r2SCAN+rVV10 gives the band of the Ge-H stretch of GeH bonded to two Si (one mode per cell) at the reacting site after the step Cl* + H* → HCl(g) (with both atoms from the first of two neighbouring top atoms that aren't dimerised (SiH-Cl and GeH-H); each site atom also has an outer H) on otherwise H-covered Si(001)-2×1 (2.4 nm² cell) (remark: the product may have lower forms) a mean length of the bonds involved in the stretch of 1.542 angstrom and a Cartesian interatomic force constant along the bond of 15.0 eV/Å².

r2SCAN+rVV10 predicts that the band of the antisymmetric Si-O stretch of O bonded to two Si (one mode per cell) at the reacting site after the step O-H* + SiMe2(NMe2)2 → O-SiMe2(NMe2)* + HNMe2 on hydroxylated (101) face of α-cristobalite SiO2 with 4.9 OH nm⁻² present as single silanols (lateral cell size 1.6 nm²) (remark: the product may have lower forms) has a mean length of the bonds involved in the stretch of 1.621 angstrom, a Cartesian interatomic force constant along the bond of 26.1 eV/Å² and a portion of the band attributable to the stated motion of 68 %.